First-principles data

At the r2SCAN meta-GGA level, an O vacancy (charge +1; the missing O was bonded to 2 In and 1 Ga; nearest metals Ga at 2.0 Å, In at 2.3 Å, In at 2.6 Å, Zn at 2.8 Å and In at 3.1 Å) in a-InGaZnO4 (cooling rate 270 K/ps) (remark: not checked against measurements; a learned potential made the glass; this form is never the stable one in HSE06) shows an rms width of the whole ESR spectrum from In, Ga and H hyperfine coupling of 109.6 mT, an RMS field spread σB of the whole In, Ga and H EPR hyperfine pattern about its center of gravity (largest single-nucleus contribution excluded) of 45.3 mT and an unpaired-spin participation ratio relative to the cell size (about 170 atoms) of 0.087.